Computed values

When Pt4Ni3Ti2 (C2/m, No. 12) is calculated with DFT-r2SCAN, the C11 is 344 GPa, the C12 is 196 GPa, the C13 is 155 GPa, the C22 is 314 GPa, the C23 is 185 GPa and the C33 is 345 GPa.
When NaFe3S2O14H6 (C2, No. 5) is calculated with r2SCAN+U, the C44 is 50.2 GPa, the C55 is 37.6 GPa, the C66 is 37.9 GPa, the C15 is 12.7 GPa, the C25 is 3.5 GPa and the C35 is 13.8 GPa.
When GaAu4Mg3 (P4/mmm, No. 123) is calculated with DFT-r2SCAN, the C11 is 150 GPa, the C12 is 51.1 GPa, the C13 is 89.8 GPa, the C33 is 112 GPa, the C44 is 47.5 GPa and the C66 is 9.7 GPa.
We ran DFT-r2SCAN on Ga2Rh4FeMn (P4/mmm, No. 123) and found that its C11 is 360 GPa, its C12 is 120 GPa, its C13 is 153 GPa, its C33 is 320 GPa, its C44 is 121 GPa and its C66 is 84.6 GPa.
When Pd4AgAu (Cmmm) is calculated with DFT-r2SCAN, the C44 is 69.0 GPa, the C55 is 75.6 GPa and the C66 is 70.4 GPa.
When GaPdScY (Amm2, No. 38) is calculated with DFT-r2SCAN, the C44 is 3.3 GPa, the C55 is 56.2 GPa and the C66 is 54.6 GPa.
When Sc3NbMn8 (P1) is calculated with DFT-r2SCAN, the C45 is 1.3 GPa, the C46 is -1.5 GPa and the C56 is 8.7 GPa.
When Fe3Th7 (P63mc, No. 186) is calculated with DFT-r2SCAN, the C11 is 86.6 GPa, the C12 is 45.8 GPa, the C13 is 44.2 GPa, the C33 is 98.0 GPa and the C44 is 14.5 GPa.
We ran r2SCAN+U+rVV10 on C12H16I3KMnO15 (P1, No. 1) and found that its C44 is 4.3 GPa, its C55 is 12.7 GPa, its C66 is 8.9 GPa, its C14 is -1.1 GPa, its C15 is 1.2 GPa and its C16 is 2.1 GPa.
When CuPd3Mg2 (P4/mmm, No. 123) is calculated with DFT-r2SCAN (remark: elastically unstable), the C11 is 121 GPa, the C12 is 141 GPa, the C13 is 99.8 GPa, the C33 is 174 GPa, the C44 is 72.2 GPa and the C66 is 77.0 GPa.
We ran r2SCAN+rVV10 on HfScSr2As4 (P2/m, No. 10) and found that its C46 is 23.2 GPa.
We ran DFT-r2SCAN on TiNiCu (I4mm) and found that its C11 is 220 GPa, its C12 is 179 GPa, its C13 is 119 GPa, its C33 is 296 GPa, its C44 is 80.8 GPa and its C66 is 134 GPa.